RPBE on r2SCAN geometries predicts that one impact of a neutral 35 eV Ar atom on bare monoclinic HfO2(-111) (incident along the normal, on a line that passes 0.80 Å from O 1.2 Å below the top and 1.59 Å from Hf 1.2 Å below the top, slab at 0 K, at the moment of the greatest force on the projectile) (remark: not checked against measurements; one trajectory, not a mean) has a potential energy V (zero for the slab at rest with the projectile far away) of 17.55 eV.
RPBE//rev-vdW-DF2 gives the reaction chd* → cyclo[CH2CHCHCHCHCH]* + H* on Si-terminated TiSi(210) (axes b < c < a) (chd: 1,3-cyclohexadiene) an E<sub>TS</sub> relative to the gas-phase reactant of 0.91 eV.
DFT-PBEsol gives Al-site Sc at the commensurate Al<sub>3</sub>Sc(111)/TaN(0001) heterointerface, with TaN in the WC structure type and Ta-terminated (one antisite atom per 0.87 nm², matched at 1:4 surface cells, rotated by 0°, TaN strained by -1.6% and -1.6%) (remark: the same calculation in r2SCAN missed its lab check; an idealized interface, with no sites tried inside the TaN; the conductor would break within itself first) a change in work of separation per antisite atom from the Rice–Wang model, antisite on the Al<sub>3</sub>Sc fracture surface, negative for embrittlement of -0.61 eV.
r2SCAN-D4//ωB97X-D3(BJ) predicts that the gas-phase dissociative electron attachment e⁻ + BCl2(OMe) → BCl(OMe) + Cl⁻ (remark: not checked against measurements) has a reaction threshold energy from thermochemistry at 0 K of 1.45 eV.
r2SCAN molecular dynamics gives one impact of a neutral 15 eV He atom on bare W(100) (incident along the normal, on a line that passes 1.27 Å from W at the top and 1.01 Å from W 1.5 Å below the top, slab at 0 K, depths below the host's highest atom, negative above it) (remark: one trajectory, not a mean) an E<sub>kin</sub> of the projectile at 17.3 fs of 1.33 eV, an E<sub>kin</sub> of the projectile at 23.8 fs of 11.66 eV, an E<sub>kin</sub> of the projectile at 29.1 fs of 13.47 eV, an E<sub>kin</sub> of the projectile at 31.6 fs of 13.71 eV and an E<sub>kin</sub> of the projectile at 36.7 fs of 13.80 eV.
CCSD(T)//ωB97X-D3(BJ) gives the gas-phase dissociative electron attachment e⁻ + B(vinyl)Cl2 → B(vinyl)Cl + Cl⁻ (remark: not checked against measurements) a reaction threshold energy from thermochemistry at 0 K of 1.66 eV.
LAK gives CoYSi<sub>2</sub> [Cmcm] (r2SCAN structure, axes c < a < b) a ballistic conductance per unit area across the (111) plane of 0.683 ×10¹⁵ S/m².
r2SCAN+rVV10//rev-vdW-DF2 predicts that the reaction Pt(MeCp)(CH3)3* → Pt(MeCp)(CH3)2* + CH3* on Si-terminated PtSi(011) (axes b < a < c) (remark: the same calculation in rev-vdW-DF2 missed its lab check) has an E<sub>a</sub> from the adsorbed reactant of 0.65 eV and an E<sub>TS</sub> relative to the gas-phase reactant of -0.61 eV.
DFT-r2SCAN gives Ni<sub>Ag</sub> in Ag [Fm-3m] (remark: the same calculation in PBEsol missed its lab check) an elastic dipole P, with P<sub>ij</sub> = P δ<sub>ij</sub> (positive for expansion of the host) of -4.7 eV.
harmonic transition-state theory on rev-vdW-DF2 predicts that the fragmentation of surface-bound Mo(NH<sub>3</sub>)F<sub>4</sub> into surface-bound MoF<sub>4</sub> and NH<sub>3</sub> on the (001) face of beta-Mo<sub>2</sub>N terminated by molybdenum and nitrogen (remark: this method missed its lab check on barriers; the barrier may be too low, as DFT didn't follow the whole path) has a log10 k<sub>fwd</sub> (s⁻¹) at 200 °C of 2.2, a log10 k<sub>fwd</sub> (s⁻¹) at 300 °C of 4.0 and a log10 k<sub>fwd</sub> (s⁻¹) at 400 °C of 5.2.
DFT-PBEsol gives Ge migration by the interstitial mechanism in α-Al2O3 [R-3c] (path: the lowest for long-range travel, charge +4) (remark: a rival form or path lies close; not checked against measurements) a ΔV<sub>m</sub> (> 0 if the migration barrier rises under compression) of 7.2 Å³, a strain derivative of the migration barrier for biaxial strain in the (001) plane (tensile positive) of -25 meV/%, a minimum strain derivative of the migration barrier over orientations, uniaxial stress along [100] (tensile strain positive) of -61 meV/% and a maximum strain derivative of the migration barrier over orientations, uniaxial stress along [100] (tensile strain positive) of 23 meV/%.
B3LYP-D4/C-PCM predicts that the first intermediate in the aqueous cleavage of the Si-N bond of Si(NHSiH3)(OH)2-NHSiH3 (a cluster model of silicon nitride) by water (3 further explicit waters, in pure water, associative path; at this point: adduct) has a r(Si–N_leaving) of 1.802 angstrom.
transition-state theory on r2SCAN+rVV10 predicts that the reaction OH* + triazole → C2H2N3* + H2O (triazole = 1,2,4-triazole) on a-SiO<sub>2</sub> with an OH site density of 4.1 sites/nm² (1.45 nm² cell, gas at 10 Pa) (remark: this method missed its lab check on sticking probabilities; one patch of a glass that a learned potential made; the slab has a lower form) has an Arrhenius E<sub>a</sub> of the reaction from the adsorbed state at 250 °C of 1.39 eV, a lg(A/s⁻¹) for the forward reaction of the adsorbed reactant, T = 250 °C of 11.4, a log10 of the first-order rate constant for reaction of the adsorbed species, in s⁻¹, at 250 °C of -2.0, a log10(k<sub>rev</sub>/s⁻¹) at 250 °C of 7.0 and a log10 of the reactive sticking probability at 250 °C of -8.2.
HSE06 on r2SCAN geometries predicts that an In atom (bonded to 5 O; to 4 O without the defect; 2.75 Å from the defect) at interstitial H (charge +1; as a hydroxyl; nearest metals In at 2.7 Å, In at 2.8 Å, In at 2.9 Å, In at 3.0 Å and In at 3.1 Å) in amorphous oxide with a metal composition of In:Ga:Zn = 4:1:1 (remark: such values missed their lab check, which had only other elements; a learned potential made the glass; includes a lasting rearrangement of the glass) has a quadrupole coupling constant C_Q of ¹¹⁵In of 173 MHz.
DFT-r2SCAN predicts that a Ga atom (bonded to 5 O; 3.89 Å from the defect) at interstitial H (charge -1; as a hydroxyl; nearest metals Ga at 2.4 Å, Ga at 2.4 Å, Ga at 2.8 Å, Ga at 3.0 Å and Ga at 3.3 Å) in amorphous Ga2O3 (remark: not checked against measurements; a learned potential made the glass; metals trap two of the electrons, and in HSE06 such forms are almost never as stable as charge +1; includes a lasting rearrangement of the glass; without the cell's charged background, about 0.2 eV higher per unit of positive charge; with the core hole its sign may differ) has a Ga 1s binding energy shift in the initial-state approximation, relative to the Ga mean in the pristine film of 0.39 eV and a change in the atom's initial-state Ga 1s binding energy on introducing the defect of -0.09 eV.
a collision-limit estimate on ωB97M-V//PBE0-D3(BJ) with Lindemann falloff gives the gas-phase reaction TaBr4 → TaBr3 + Br (remark: not checked against measurements; a ground state's spin is unsure) a log10 of an upper bound on the rate constant in s⁻¹ at 300 °C, in 100 Pa of N<sub>2</sub> of -15.8.